Calculated properties

RbK₂CrF₈ in P2/m, #10 by HSE06 => calculated smallest direct gap 3.39 eV